## bare TiN(100) surface, surface Ti atom (bonded to 5 N, and to O of the adsorbate; 0.1 Å below the adsorbate-free surface's top heavy atom; one of 4 alike) beside the adsorbed product of the step W(CO)6 → W(CO)5* + CO*, coverage = 0.86/nm2
r²SCAN on r²SCAN+rVV10 geometries results
remark: the program warned about the relaxation's electronic state; the product may have lower forms
Bader charge of Ti (ground state): 1.90 e
Bader charge of Ti (with the core hole, counting its charge): 1.52 e

## chlorinated α-Al2O3(0001) (5.1 terminal Cl/nm², 5.1 bridging OH/nm²), Ti atom (in C9H21O3Ti; bonded to 3 O, and to 3 O of the surface) of the adsorbed product of the step O-H* + Ti(OiPr)4 → O-Ti(OiPr)3* + iPrOH, coverage = 0.73/nm2
r²SCAN on r²SCAN+rVV10 geometries results
remark: the product may have lower forms; less sure, as electrons probably drifted into a level that the hole pulls down
Bader charge of Ti (with the core hole, counting its charge): 1.99 e
adsorbate's gain of Bader electrons with the core hole (which overstates the charge transfer): 0.53

## amorphous Al2O3 layer between (001)-oriented TiN electrodes, Ti atom (bonded to 1 O at 1.97 Å and 5 N at 2.05 to 2.21 Å; bonded to the added O; in the electrode's outer plane) at interstitial O (1.9 Å into the amorphous Al2O3 from the electrode's outer plane) in a stack
r²SCAN results
remark: one small model of the interface; the stack has a lower, rebuilt form; includes a wider rearrangement of the stack
Bader charge of Ti (ground state): 1.95 e

## m-hafnium(IV) oxide, tin-titanium pair (Sn_Hf–Ti_Hf), charge 0, atom: Ti with 7 O at 1.90 to 2.31 Å, part of the defect
r²SCAN results
Bader charge of Ti (ground state): 2.32 e

## bare Ti(0001), surface Ti atom (bonded to 9 Ti, and to Cl of the adsorbate; 0.1 Å below the adsorbate-free surface's top heavy atom; one of 4 alike) beside reacted HfCl4 (split into Cl2Hf (on Ti) and 2 × Cl (on Ti)), coverage 0.84 per nm²
r²SCAN on r²SCAN+rVV10 geometries results
remark: other products may be lower
Bader charge of Ti (ground state): 0.09 e
Bader charge of Ti (with the core hole, counting its charge): -0.53 e
range of the initial-state Ti 2p3/2 shifts over the like atoms (highest less lowest): 0.07 eV

## hydroxylated anatase TiO2(001), with 4.7 terminal OH per nm², Ti atom (in I3Ti; bonded to 3 I, and to 2 O of the surface) of the adsorbed product of the step O-H* + TiI4 → O-TiI3* + HI, coverage 0.78 per nm²
r²SCAN on r²SCAN+rVV10 geometries results
remark: the real surface's full reconstruction is left out; the product may have lower forms
Bader charge of Ti (ground state): 1.91 e
Bader charge of Ti (with the core hole, counting its charge): 1.60 e
adsorbate's gain of Bader electrons with the core hole (which overstates the charge transfer): 0.37

## clean C54 TiSi2(001) surface, surface Ti atom (bonded to 8 Si, and to N of the adsorbate; 0.1 Å above the adsorbate-free surface's top heavy atom; one of 2 alike) beside intact adsorbed HfCp(NMe2)3, coverage = 0.64/nm2
r²SCAN on r²SCAN+rVV10 geometries results
remark: the thin slab distorts; the surface is metastable, as it has a lower form; partly dissociated, with a bond stretched by over 18%; at best metastable, as a reacted form is lower
Bader charge of Ti (ground state): 1.39 e
Bader charge of Ti (with the core hole, counting its charge): 0.98 e